Simulation summary

monoclinic YMg$_{11}$Au [No. 12] was studied in r2SCAN, where its free-carrier plasma energy without interband screening equals 4.45 eV, its lowest of the three principal unscreened plasma energies equals 4.10 eV, its lowest plasmon energy ħω_pl equals 10.92 eV, its plasmonic FOM (−Re ε/Im ε) at 633 nm equals 0.84, its percentage of solar radiation absorbed by an opaque slab equals 24 % and its daylight transmittance of a 10 nm film equals 19 %.
Within r2SCAN+rVV10 shifted to the HSE06 gap, monoclinic RbNaSrCl$_{4}$ [No. 11] is found to have a refractive index for 589 nm light polarised parallel to the b-axis of 1.60, an index of refraction at 20° to the a-axis for a wavelength of 589 nm of 1.61 and an index of refraction at 589 nm for light polarized 32° from the c-axis of 1.62.
monoclinic K$_{2}$Ca$_{2}$OsO$_{6}$ [No. 12] was studied in HSE06, where its calculated electronic band gap equals 1.51 eV.
low-temperature 2H-BaMnO$_{3}$ was studied in r2SCAN+U, where its compression modulus equals 75 GPa.
CdSO4 [Cmcm] was studied in r2SCAN, where its electron density-of-states effective mass equals 0.44 m_e, its conduction-band effective DOS at 300 K equals 7.4e+18 cm^-3, its energy of the next conduction band above the lowest one equals 2.97 eV, its m$_{h}$ equals 1.9 m_e, its hole density-of-states effective mass equals 1.9 m_e and its effective density of states at the valence band edge at 300 K equals 6.4e+19 cm^-3.
Within r2SCAN+rVV10, InGeTe3 [P21/m] is found to have a principal component of the electric field gradient at the indium site of -7.82 ×10²¹ V/m², a quadrupole asymmetry parameter for indium of 0.39, an In quadrupolar coupling constant C$_{Q}$ (absolute value) of 146 MHz, a highest In NQR frequency of 24.0 MHz, a principal component of the electric field gradient at the germanium site of 0.85 ×10²¹ V/m² and a quadrupole asymmetry parameter for germanium of 0.19.
Within r2SCAN, hexagonal V$_{2}$AsN [No. 194] is found to have a 3d-projected local density of states at the Fermi level per eV per vanadium atom of 1.52, a 4s-projected local density of states at the Fermi level per eV per arsenic atom of 0.014, a 4p-projected local density of states at the Fermi level per eV per arsenic atom of 0.19 and a 2p-projected local density of states at the Fermi level per eV per nitrogen atom of 0.17.
monoclinic KCu(SO$_{4}$)$_{2}$ [No. 12] was studied in r2SCAN shifted to the HSE06 gap, where its calculated optical absorption onset relative to E$_{g}$ equals 0.18 eV, its direct absorption edge (α = 10 μm⁻¹) equals 2.07 eV and its ideal solar cell efficiency for a 0.5 μm thick absorber with direct absorption only equals 21.5 %.